Calculated properties

Within HSE06@PBE, 4H-SiC(10-10) (10.7-Å-thick slab passivated with hydrogen) is found to have a calculated lowest direct band-gap energy E_dir of 3.565 eV. Experimentally, bulk SiC (cubic, F-43m) has a smallest direct gap of 6.0 eV (300 K).
Cd3Zn2Se4Te (Cm, monoclinic) was studied in DFT (PBE), where its formation energy from the elements equals -0.60 eV per atom.